r²SCAN run on Fe₄Zn in R3̄m, rhombohedral, (101̄0) surface finished: surface energy = 2.3 J/m2
r²SCAN run on TlSc₄N₃ in P6₃/mmc, hexagonal, (101̄2) surface finished: surface energy = 1.6 J/m2
r²SCAN run on CsCl-type FeRh, (110) surface finished: surface energy = 2.1 J/m2
r²SCAN run on GdGaO₃ in Pnma, orthorhombic, (120) surface finished: surface energy = 1.5 J/m2
r²SCAN run on CaZn10Al2 in Fmmm, (111) surface finished: surface energy = 0.8 J/m2
r²SCAN run on KNaLaTaO₅ in P4/nmm, tetragonal, (111) surface finished: surface energy = 0.7 J/m2
r²SCAN run on Ti3Al2 in R-3m, (11-20) surface finished: surface energy = 1.9 J/m2
r²SCAN run on IrAl₃ in P6₃/mmc, hexagonal, (101̄0) surface finished: surface energy = 1.3 J/m2
r²SCAN run on CrAl₇ in Fm3̄m, cubic, (111) surface finished: surface energy = 1.0 J/m2
r²SCAN run on ruthenarsenite (RuAs), (111) surface finished: surface energy = 1.4 J/m2
r²SCAN run on Sc2TiN3 in I4/mmm, (110) surface finished: surface energy = 1.3 J/m2
r²SCAN run on ordered Hg₀.₅Cd₀.₅Te in R3m, rhombohedral, (101̄4) surface finished: surface energy = 0.2 J/m2
r²SCAN+rVV10 run on AsTeSe₃ in P2₁/m, monoclinic, (001) surface (remark: perhaps lowered by a distortion) finished: surface energy = 0.1 J/m2
r²SCAN run on Ca₂Ir₃Al₉ in Cmcm, orthorhombic, (010) surface (remark: perhaps lowered by a distortion) finished: surface energy = 1.5 J/m2
r²SCAN run on Y₄Zr₃O₁₂ in P1, triclinic, (111) surface finished: surface energy = 1.0 J/m2
r²SCAN run on NiIr₃ in I4/mmm, tetragonal, (111) surface finished: surface energy = 2.7 J/m2
r²SCAN run on BeSiP2 in I-42d, (110) surface finished: surface energy = 1.2 J/m2
r²SCAN run on GdAu in Pm3̄m, cubic, (111) surface finished: surface energy = 1.1 J/m2
r²SCAN run on Ag₂HgGeSe₄ in I4̄2m, tetragonal, (101) surface finished: surface energy = 0.2 J/m2
r²SCAN+rVV10 run on Ca₂W₃O₈ in Cm, monoclinic, (010) surface finished: surface energy = 1.9 J/m2
r²SCAN run on famatinite-type Cu₃SbSe₄, (111) surface finished: surface energy = 0.3 J/m2
GGA-PBEsol run on Y₈TiN₆ in R3̄, rhombohedral, (21̄1̄9) surface finished: surface energy = 1.2 J/m2
r²SCAN run on Y₃Co₂Ge₇ in Cmmm, orthorhombic, (131) surface, spin-restricted finished: surface energy = 1.1 J/m2
r²SCAN run on In₂VO₅ in Pnma, orthorhombic, (102) surface finished: surface energy = 1.0 J/m2